Within r2SCAN+D3(BJ), ZrTiSe2Te2 (P2/m) is found to have an average interlayer spacing of 6.498 angstrom.
Within LDA, the neutral Zr_Ga defect in Zr3GaC2 (P63/mmc) (vs. pure elements, 36 atoms/cell) (remark: doubtful: it includes the strain energy of another functional's geometry) is found to have a ΔE_f of 1.56 eV.
Within r2SCAN+rVV10, the neutral Va_Ca defect in a sheet of CaO4Cl2 (cell size N_atoms = 28) is found to have a net μ_spin per cell of 2 Bohr magnetons and a largest on-site spin moment of 0.078 Bohr magnetons.
NbPtSi(001) surface (Pnma) (11.0-Å-thick slab) was studied in r2SCAN, where its electronic density of states near the Fermi level (within about 0.2 eV) equals 0.614 states/eV per atom.
Within r2SCAN, K2Sc2TeSeS2 (Cm) (remark: doubtful) is found to have a conduction-band effective mass of 0.75 mₑ.
manganese disulfide (MnS2) (Pm) was studied in LDA, where its electronic density of states near the Fermi level (within about 0.4 eV) equals 0.365 states/eV per atom and its largest on-site spin moment equals 2.416 Bohr magnetons. As measured, MnS2 (Pa-3) has an ordered moment of 5 μB (for Mn, 4.2 K).
Within HSE12s, the (100) face of ditantalum silicide (Ta2Si) (Pnma) (13.4-Å-thick slab) is found to have a calculated E_gap of 0.00 eV. Measurements on bulk Ta2Si (I4/mcm) find a band gap of 0 eV (metallic, no gap).
Within OFR2, a neutral As interstitial in TaNb2AsP2 (Imm2) (48-atom cell, from the pure elements) (remark: doubtful: it includes the strain energy of another functional's geometry) is found to have a ΔE_f of 4.30 eV.
Within r2SCAN, Mg2Zn3Se4Te (R3m) is found to have an enthalpy of formation of -0.97 eV/atom.
A sheet of TaMoTe4 (Pmn21) (2 layers) was studied in rVV10, where its electronic density of states near the Fermi level (within about 0.2 eV) equals 0.453 states/eV per atom.
Co3PdNi6 (P21/m) was studied in PBEsol, where its smallest interatomic separation equals 2.383 angstrom.
Within PBEsol, the neutral Pd_Cr defect in CrPtPdNi (F222) (vs. pure elements, 32 atoms/cell) is found to have a ΔE_f of 0.41 eV.